Calculated properties

A-type La2O3, Hf–Sr complex (Hf_La–Sr_La), charge -2, on the O site with 4 La at 2.37 to 2.45 Å, atom: O with 1 Hf at 2.16 Å, 3 La at 2.59 to 2.79 Å and 1 Sr at 2.88 Å, 2.2 Å from the defect by DFT-r2SCAN => Bader charge of O (ground state) -1.43 e, change in the Bader charge of O (from the perfect crystal) 0.01 e
aminated monoclinic HfO2(001), with 3.8 bridging NH2 and 3.8 bridging OH per nm², O atom (bonded to H and O, and to Hf of the surface) of intact adsorbed H2O2, coverage 0.95 per nm² by r2SCAN on r2SCAN+rVV10 geometries (remark: the surface is metastable, as it has a lower form) => Bader charge of O (ground state) -0.70 e
ZrO2(001) (monoclinic, hydroxylated, bridging OH at 7.5 nm⁻²), surface O atom (bonded to 2 Zr, and to Hf of the adsorbate; 0.7 Å below the adsorbate-free surface's top heavy atom) beside the adsorbed product of the step O-Hf(NEtMe)3* + H2O → O-Hf(NEtMe)2(OH)* + HNEtMe (earlier: Hf(NEtMe)4 binds at O-H and loses NEtMe as HNEtMe), 0.93 nm⁻² coverage by r2SCAN on r2SCAN+rVV10 geometries (remark: the product may have lower forms) => Bader charge of O (ground state) -1.32 e, Bader charge of O (with the core hole, counting its charge) -0.81 e
α-cristobalite SiO2(101) with 4.9 single silanols per nm², O atom (in a molecule with no bond to the surface; bonded to C and P; one of 3 alike) of intact adsorbed PO(OMe)3, coverage 0.61 per nm² by r2SCAN on r2SCAN+rVV10 geometries => Bader charge of O (ground state) -1.35 e, Bader charge of O (with the core hole, counting its charge) -0.76 e, adsorbate's gain of Bader electrons with the core hole (which overstates the charge transfer) 0.06
ordered Hf0.5Zr0.5O2 [Pc, #7], La–Y complex (La_Zr–Y_Hf), polar o-phase, (001) planes stacked Hf/Zr/Hf/Zr, q = 0 by DFT-r2SCAN => Bader charge of O (one atom 4.1 Å from the defect's centre) -1.31 e, Bader charge of O (one atom 4.6 Å from the defect's centre) -0.75 e, Bader charge of O (one atom 6.9 Å from the defect's centre) -1.34 e